First-principles data

optB88-vdW//rev-vdW-DF2 gives AlCl3I adsorbed on the Al-terminated θ-CuAl2(001) surface (remark: the same calculation in rev-vdW-DF2 missed its lab check; some starts fell apart, so it may be short-lived) a reaction energy to form it from solid aluminum and gaseous HCl, HI and H2 of -6.79 eV. r²SCAN+rVV10//rev-vdW-DF2 predicts that the reaction Ti(CH3CH(CH3)O)2N* + H* → Ti(CH3CH(CH3)O)N* + CH3CH(CH3)OH* on N/Ti-terminated TiN(100) (remark: the same calculation in rev-vdW-DF2 missed its lab check; the saddle is only one stage's, and another may be higher; DFT didn't follow the whole path) has a reaction barrier referenced to the separately adsorbed reactants of 2.06 eV. RPBE//r²SCAN+rVV10 predicts that the reaction HCl(g) → Cl(surface) + 1/2 H2(g) on monolayer MoS2, after adsorbing 8.6 Cl per nm² (1.40 nm² cell) (remark: not checked against measurements; a rebuilt layer, which a real surface needn't reach) has an average reaction energy from zero to this coverage of 1.27 eV. HSE06 predicts that a Ca-for-B substitution in h-BN (P6_3/mmc) (remark: not checked against measurements) has an E_ZPL (electron capture, initial charge 0) of 3.22 eV, a relaxation energy for electron capture in charge state 0 of 0.69 eV, a mean phonon energy ħω for electron capture at q = 0 of 122 meV, a classical electron capture barrier for charge state 0 of 2.32 eV, a PL peak position for radiative electron capture by the 0 charge state of 2.53 eV and a 300 K emission peak width (FWHM) for capture of a CBM electron by the 0 charge state of 0.69 eV.